| compound | system | method | remark | result |
|---|---|---|---|---|
| hydroxylated α-Al2O3 (0001) facet with bridge-bonded OH at a surface concentration of 15.3/nm² | Cl atom (in Cl2Hf; bonded to Hf; accepting an H bond from O) of the adsorbed product of the step O-H* + O-HfCl3* → (O)2HfCl2* + HCl (earlier: HfCl4 binds at O-H and loses Cl as HCl), at a coverage of 0.73/nm² | PBEsol ΔSCF on r2SCAN+rVV10 geometries | its lab check passed, but had no case like this; the product may have lower forms | Cl 2p3/2 core ionization energy (relative to the vacuum level of the surface with no adsorbate, calibrated using one experimental peak) 202.81 eV |
| bare Ru(0001) surface | Cl atom (in Cl2Si; bonded to Si, and to Ru of the surface) of reacted SiH2Cl2 (split into Cl2Si (on Ru) and 2 × H (on Ru)), at a coverage of 0.99/nm² | r2SCAN ΔSCF on r2SCAN+rVV10 geometries | its lab check passed, but had no case like this; other products may be lower | Cl 2p3/2 core-level binding energy relative to EF (calibrated against one experimental peak) 198.86 eV |
| HfO2(-111) (monoclinic, clean surface) | Cl atom (in Cl2Hf; bonded to Hf, and to Hf of the surface) of the adsorbed product of the step HfCl3* → HfCl2* + Cl* (earlier: HfCl4 dissociates at its bond to Cl), at a coverage of 0.76/nm² | HSE06 ΔSCF on r2SCAN+rVV10 geometries | its lab check passed, but had no case like this; the product may have lower forms | Cl 2p3/2 core ionization energy (relative to the vacuum level of the surface with no adsorbate, calibrated using one experimental peak) 203.77 eV |